Compound & System & Method & Remark & Result \\
\hline
Cu(111) (clean surface) & reaction HfCp(NMe2)3 → C11H22HfN3* + H* (by C-H scission; HfCp(NMe2)3 = (cyclopentadienyl)tris(dimethylamido)hafnium) at a full inhibitor layer of (dimethylamino)dimethyl(octyl)silane (bound by SiMe2(nOct)(NMe2) → SiC12H28N* + ½ H2; 1.3 per nm²), less one molecule per cell,, surface cell area 1.48 nm², p = 10 Pa & transition-state theory on r²SCAN+rVV10 & not checked against measurements; with estimated vibrations & Arrhenius activation energy of the reaction from the adsorbed state at 250 °C 0.54 eV; log₁₀ of the Arrhenius prefactor for the surface reaction starting from the adsorbed state, in s⁻¹, at 250 °C 12.7; log10 of the rate constant from the adsorbed state in s⁻¹ at 250 °C 7.6; base-10 logarithm of the reverse rate coefficient in s⁻¹ at 250 °C 9.9; decadic logarithm of the reaction probability per incident molecule at 250 °C 0.0 \\
a-Si$_{3}$N$_{4}$ surface bearing 4.3 NH$_{2}$ groups and 4.3 NH groups per nm² & reaction N-H* + Cu(dmap)2 → N-Cu(dmap)* + Hdmap (Cu(dmap)2 = bis(1-dimethylamino-2-propoxo)copper), surface cell area 2.33 nm², p = 10 Pa & transition-state theory on optB88-vdW//r²SCAN+rVV10 & r2SCAN+rVV10 missed its lab check on sticking probabilities; its edge-sharing tetrahedra may be unusually reactive; one patch of a glass that a learned potential made; the slab has a lower form & Arrhenius activation energy of the reaction from the adsorbed state at 250 °C 0.67 eV; log10 of the rate constant from the adsorbed state in s⁻¹ at 250 °C 5.3; base-10 logarithm of the reverse rate coefficient in s⁻¹ at 250 °C 10.9; decadic logarithm of the reaction probability per incident molecule at 250 °C -1.5 \\